Within r2SCAN+rVV10, the band of the O-H stretch of hydrogen-bonded OH bonded to Si (2 modes per cell) at the reacting site before the step O-Hf(C5H5)(OH)2* + H2O → O-Hf(OH)3* + CpH (earlier: HfCp(NMe2)3 binds at O-H and loses NMe2 as HNMe2, then H2O replaces the grafted group's NMe2 with OH, releasing HNMe2 (twice)) on α-cristobalite SiO2(101) with 4.9 single silanols per nm² (1.6 nm² cell) (remark: such values missed their lab check in r2SCAN+rVV10) is found to have a harmonic wavenumber (intensity-weighted mean) of 3375 cm-1 and a harmonic wavenumber with D in place of H of 2464 cm-1.
The point defect Auᵢ in B20 RuSi was studied in r2SCAN meta-GGA (remark: the spin is unsure; a lower state may be missing), where its unpaired electrons (charge +1) equals 0.0, its unpaired electrons (charge 0) equals 1, its unpaired electrons (charge -1) equals 0.0 and its local moment on the Au atom (charge 0, in its PAW sphere) equals 0.00 μB.
Au on Ga's site in GaAl7N8 (Cm) (an ordered alloy) was studied in DD-RSH-CAM, where its distance from the Au atom to its nearest neighbour, N (charge -1) equals 2.16 Å, its displacement of the Au atom from the lattice site (charge -1) equals 0.12 Å, its distance from the Au atom to its nearest neighbour, N (charge -2) equals 2.21 Å and its displacement of the Au atom from the lattice site (charge -2) equals 0.19 Å.
Within r2SCAN meta-GGA, an O atom (bonded to 1 Ga and 2 Zn at 1.82 to 1.91 Å) in amorphous In-Ga-Zn-O (In:Ga:Zn = 1:1:2) (sample 8, generated by quenching, no defect introduced) (remark: such values missed their lab check; a learned potential made the glass) is found to have a quadrupole coupling C_Q of ¹⁷O of 4.42 MHz and a field-gradient asymmetry η of 0.41.
Within CCSD(T)//ωB97X-D3(BJ), the formation of RuH(CH₃O)Cl₂(CO)₂ from RuCl₂(CO)₂ and CH₃OH by gas-phase oxidative addition (remark: the same calculation in ωB97M-V missed its lab check on transition metals' reaction enthalpies) is found to have a reaction enthalpy at 298 K of 74.7 kJ/mol.
Within DD-PBE0 on HSE06 geometries, the point defect Pt_Si in 4H-SiC (4H polytype, charge -2, spin 1, on the hexagonal site of Si, about C3v symmetry, nucleus: C with 3 Si at 1.82 to 1.83 Å and 1 Pt at 2.09 Å, 2.09 Å from the atom with the most spin, mean of 3 alike) (remark: the ground state is unsure) is found to have an isotropic ¹³C hyperfine coupling a of 10.5 MHz, an axial ¹³C hyperfine coupling b (A∥ = a + 2b) of 8.06 MHz and a net spin on the atom (in its Voronoi cell) of 0.206 electrons.
Within rev-vdW-DF2, C on N's site beside a vacancy of N in free-standing monolayer h-BN (remark: a lower bound, as the guest's own compounds aren't counted; not checked against measurements) is found to have a formation energy when neutral (B-rich, with C from graphite) of 4.68 eV and a formation energy when neutral (N-rich, with C from graphite) of 9.78 eV.
tantalum substituted for titanium at the coherent interface between C54-phase TiSi₂(001) and oxygen-terminated alpha-quartz SiO₂(0001) (on Ti site 1.2 Å from the interface plane, solute coverage 1 atom/0.59 nm², coincidence of 1:1 surface cells, twist angle 0.1°, in-plane strain in SiO₂ of -2.9% and -3.4%, axes ordered a < b < c) was studied in r2SCAN meta-GGA (remark: not checked against measurements; an idealized interface, with no sites tried inside the SiO2), where its segregation energy from a substitutional site in bulk TiSi2 (negative if bound) equals 0.51 eV.
wurtzite-structure ZnS with 4.17% of its cation sites occupied by Cd (cell and ions relaxed to zero stress, single Zn₄₆Cd₂S₄₈ SQS cell) was studied in r2SCAN meta-GGA (remark: not checked against measurements), where its longitudinal sound speed along c at open circuit equals 5.97 km/s.
Within harmonic transition-state theory on optB88-vdW//rev-vdW-DF2, the reaction Mo(C6H6)* → Mo(cyclo[CCHCHCHCHCH])* + H* on Si-terminated Mo5Si3(110) (remark: the same calculation in rev-vdW-DF2 missed its lab check on barriers) is found to have a log10 of the forward rate constant in s⁻¹ (200 °C) of -4.5, a log10 of the forward rate constant in s⁻¹ (300 °C) of -1.5, a log10 of the forward rate constant in s⁻¹ (400 °C) of 0.5 and a log10 of the backward rate constant in s⁻¹ (300 °C, per site at unit coverages) of 4.5.
an excess oxygen atom in a-Ti₆₀Ni₄₀ (one cell, lowest-energy site, Ti neighbor distances 1.99, 2.07, 2.07, 2.11, 2.14, 2.19 Å) was studied in r2SCAN meta-GGA (remark: a learned potential made the glass), where its vibrational frequency of O in the fixed host (lowest of three modes) equals 389 cm⁻¹, its vibrational frequency of O in the fixed host (middle of three modes) equals 463 cm⁻¹ and its vibrational frequency of O in the fixed host (highest of three modes) equals 536 cm⁻¹.
Within r2SCAN+rVV10, the band of the antisymmetric N-C stretch of CH3 bonded to N (mixed with the rock of CH3 bonded to N; the 2nd highest in wavenumber of 3 such; one mode per cell) at the reacting site after the step Ti(NMe2)4 → Ti(NMe2)3* + NMe2* on bare Ir(111) (1.0 nm² cell) (remark: the product may have lower forms) is found to have a mean length of the stretching bonds of 1.468 Å, a Cartesian force constant between the bond's two atoms (along the bond) of 17.5 eV/Å² and a share of the named motion in the band of 47 %.
Within LC-ωPBE-D3(BJ)/SMD//B3LYP-D4, the Si-H cleavage reaction between the NH₂O⁻ anion and the native oxide layer on Si in aqueous media (cluster model: Si(OSiH₃)₂(SiH₃)-H) (3 additional explicit H₂O, etchant at 1 mol L⁻¹, alternative pathway (associative) rather than the lowest found) (remark: this method missed its lab check; rough, as a constrained structure stands in for a saddle) is found to have a Gibbs energy barrier at 25 °C (largest rise from the reactants or any minimum reached first) of 54.6 kJ/mol.
Within LAK on r2SCAN+rVV10 geometries, hexagonal 2H-WS₂ (P63/mmc) with S sites 1% occupied by N (3.7×10²⁰ dopants/cm³) (layered bulk, periodic dopants (q = 0), undoped r2SCAN+rVV10 cell, w/o SOC) (remark: the same calculation in HSE06 missed its lab check) is found to have a calculated change in the band gap (undoped host with as many holes in jellium) of 0.002 eV, an optical effective mass (undoped host with as many holes in jellium) of 0.692 m_e and a unscreened plasma energy (undoped host with as many holes in jellium) of 0.856 eV.
the aqueous reaction of NH₃ with Si(NHSiH₃)₃–NH₂ (a molecular model of silicon nitride) to cleave the Si–N linkage (plus 3 explicit H2O, etchant conc. 1 M, proceeding associatively) was studied in LC-ωPBE-D3(BJ)/SMD//B3LYP-D4 (remark: this method missed its lab check), where its Gibbs energy of the third intermediate relative to the separated reactants (adduct, 25 °C) equals 56.0 kJ/mol, its Gibbs energy of the fourth transition state relative to the separated reactants (Si-N breaks, 25 °C) equals 66.4 kJ/mol and its Gibbs energy of the product complex relative to the separated reactants (25 °C) equals 11.9 kJ/mol.
Within rev-vdW-DF2, adsorbed CH₃ on NiAl(110) (mixed Al/Ni termination, Al(CH₃) precoverage 5.3 nm⁻²) (supercell area of 0.94 nm²) (remark: this method missed its lab check on clean surfaces) is found to have an adsorption energy (negative if bound) of -1.56 eV and a change in adsorption energy from the clean surface (positive if weaker) of 0.13 eV.
Within a mean-field microkinetic model on r2SCAN+rVV10//rev-vdW-DF2 (worse than guessing on published processes), thermal ALD of W on W(110) from WOF4, then B2H6 (doses: 10 Pa for 2 s then 100 Pa for 10 s, with 5 s purges) (remark: this model missed its lab check; saturation is unsure, as dense layers rebuild the surface; self-limited growth) is found to have a net W growth per cycle (400 °C) of 12 atoms/nm².
The reaction Hf-N + H2 → Hf-H + H-N of one molecule with one Hf-N bond in amorphous Hf2Si2O5N2 (mean over 3 typical bonds) was studied in r2SCAN+rVV10 (remark: barely checked against measurements; a learned potential made the glass; probably about 0.2 eV too low, to judge by coupled cluster on molecules; the search is unsure in glasses with a metal; at some sites the attacked bond doesn't fully break; at some sites the product is barely a minimum; at some sites a higher saddle may lie on the way; at some sites it includes a lasting rearrangement of the glass), where its transition-state energy (relative to the free gas and the empty glass) equals 2.03 eV.
Within rev-vdW-DF2 on r2SCAN+rVV10 geometries, one CO molecule in amorphous TiSi2O6 (at one cell's bottleneck, in a ring of 2 Ti, 4 Si and 6 O atoms, centred 1.91 Å from the nearest atom of the undisturbed glass, closest contact O to O 2.55 Å) (remark: not checked against measurements; a learned potential made the glass) is found to have a barrier to permeation (highest point of the easiest path through the glass, relative to the free gas) of 1.06 eV.
Within RPBE//r2SCAN+rVV10, the reaction Br(g) → Br(surface) on Nb(110) surface carrying 6.5 adsorbed bromine atoms per nm², with no termination before adsorption (0.92 nm² supercell) (remark: r2SCAN+rVV10 missed its lab check) is found to have a mean reaction energy (from zero up to this coverage) of -3.67 eV.
Within HSE06 on r2SCAN geometries, an O atom (bonded to 1 In, 1 Ga and 1 Zn at 1.84 to 2.13 Å) in amorphous In-Ga-Zn-O (In:Ga:Zn = 2:3:1) (sample 3, generated by quenching, no defect introduced) (remark: such values missed their lab check; a learned potential made the glass) is found to have a quadrupole coupling C_Q of ¹⁷O of -3.78 MHz.
Within G0W0@ωB97X-D3(BJ)//ωB97X-D3(BJ), gaseous TiCl2(NEt2) (name: dichloro(diethylamido)titanium) (remark: not checked against measurements) is found to have a binding energy of occupied level 13 (counted from the highest, with levels of like energy grouped) of 14.9 eV, a binding energy of occupied level 14 (counted from the highest, with levels of like energy grouped) of 16.6 eV, a binding energy of occupied level 15 (counted from the highest, with levels of like energy grouped) of 16.9 eV, a binding energy of occupied level 16 (counted from the highest, with levels of like energy grouped) of 19.2 eV, a binding energy of occupied level 17 (counted from the highest, with levels of like energy grouped) of 21.4 eV and a binding energy of occupied level 18 (counted from the highest, with levels of like energy grouped) of 23.3 eV.
The point defect Bi_In in ordered In₀.₂₅Al₀.₇₅As (P4̄3m) (ordered alloy) was studied in DD-RSH-CAM, where its zero phonon line (electron capture at charge +1) equals 1.13 eV, its relaxation energy (electron capture at charge +1) equals 0.12 eV, its mean phonon energy (electron capture at charge +1) equals 34 meV, its lower bound on the Huang Rhys factor (electron capture at charge +1) equals 3.6, its classical barrier to nonradiative capture (electron capture at charge +1) equals 2.07 eV and its emission peak if radiative (electron capture at charge +1) equals 1.01 eV.
The reaction NH3 → NH2* + H* (dissociative adsorption) on bare β-Ga2O3(010) (1.37 nm² cell) was studied in transition-state theory on ωB97M-V//r2SCAN+rVV10 (remark: r2SCAN+rVV10 missed its lab check on barriers), where its log10 of the rate constant of crossing the barrier in s⁻¹ (from the adsorbed state, 100 °C) equals 3.8, its log10 of the rate constant of crossing the barrier in s⁻¹ (from the adsorbed state, 200 °C) equals 5.6, its log10 of the rate constant of crossing the barrier in s⁻¹ (from the adsorbed state, 300 °C) equals 6.8 and its log10 of the rate constant of crossing the barrier in s⁻¹ (from the adsorbed state, 400 °C) equals 7.7.